{"compound": "interstitially incorporated O2 molecule in amorphous indium-gallium oxide (In:Ga molar ratio of 1:5)", "system": "charge 0, as a triplet O2 molecule, with O bonded to no metal, and O bonded to no metal", "method": "DFT-r2SCAN", "remark": "a learned potential made the glass", "bond length d(O-O) [Å]": 1.205, "highest defect-mode frequency in the harmonic, fixed-host approximation [cm-1]": 1595, "average partial charge of that oxygen from Bader analysis [e]": -0.03}
{"compound": "oxygen interstitial (O_i) in a-In-Ga-Zn-O with In:Ga:Zn = 2:3:1", "system": "charge 0, as a peroxide ion, with O bonded to Ga at 2.09 Å, In at 2.26 Å, In at 2.42 Å, and O bonded to In at 2.18 Å, In at 2.28 Å", "method": "DFT-r2SCAN", "remark": "a learned potential made the glass", "bond length d(O-O) [Å]": 1.497, "highest defect-mode frequency in the harmonic, fixed-host approximation [cm-1]": 865, "average partial charge of that oxygen from Bader analysis [e]": -0.72}